DFT results

DFT-HSE06 run on MgHf2Zr in P4mm, (110) surface, 6.6 Å film (remark: doubtful: it includes the strain energy of another functional's geometry) finished: surface energy = 1.66 J/m²
PET-OMAD-S (machine-learned potential) run on Cu4Ge in I4/m finished: shear modulus (Hill average) = 37.29 GPa, Young's modulus (Hill average) = 102.2 GPa, elastic constant C11 = 173.2 GPa, elastic constant C12 = 105.4 GPa, elastic constant C13 = 116.1 GPa, elastic constant C33 = 155.8 GPa
DFT-PBEsol run on CoIr2Ru2 in Immm, orthorhombic finished: net magnetic moment = 0.14 μB per atom
DFT-HSE06 run on (11-20) NiPt2Co surface in R-3m, rhombohedral, 6.7 Å thick film (remark: doubtful: it includes the strain energy of another functional's geometry) finished: surface energy = 1.99 J/m²
r2SCAN+rVV10 run on (111) Ni3Rh surface in Pm-3m, cubic, 4.1 Å thick film finished: work function = 5.11 eV
DFT-r2SCAN run on Y6RuSb2 in P-62m finished: density of states within about 0.4 eV of the Fermi level = 0.930 states/eV per atom
DFT-r2SCAN run on Zn2OSe in I-42d, tetragonal, arsenic dopant on a selenium site, 1/8 substitution finished: substitution energy = 2.16 eV
DFT-HSE06 run on CdZn3S4 in R3m, (11-20) surface, 3.9 Å film finished: ionization potential = 6.84 eV
DFT-r2SCAN run on Sr2Cu3S3O2 in Imm2 finished: volume = 17.7 Å³ per atom
DFT-r2SCAN run on TiSn4Se10, sheet finished: electron affinity = 5.72 eV
MS0 run on NbTi3Zr2N6 in P3m1, trigonal, neutral titanium-on-niobium antisite, supercell size: 48 atoms, reference: pure elements (remark: doubtful: it includes the strain energy of another functional's geometry) finished: formation energy = -1.68 eV
PET-OMAD-S (machine-learned potential) run on Cu4TiHf2Si4 in Immm, orthorhombic finished: transverse speed of sound in a polycrystal = 2.980 km/s, elastic Debye temperature = 409.6 K
DFT-r2SCAN run on cotunnite HfO2, cobalt dopant on a hafnium site, dopant: Co, 25% finished: lattice constant a = 5.886 Å, lattice constant b = 3.215 Å, lattice constant c = 6.244 Å, mean distance from the doped site to its 9 nearest neighbours = 2.280 Å, change in volume per atom = -1.112 %
r2SCAN+rVV10 run on (100) NiPtFe2 surface in I4/mmm, tetragonal, 3.6 Å thick film finished: work function = 4.74 eV
DFT-r2SCAN run on TaW2Mo in Imm2, neutral Ta vacancy, 36-atom cell finished: mean outward shift of the defect site's first shell of neighbours = -0.049 Å, largest shift of a host atom = 0.054 Å
MACE-MPA-0 (machine-learned potential) run on (110) PbZrO4 surface in I4_1/a, tetragonal, 5.5 Å thick film finished: surface energy = 1.01 J/m²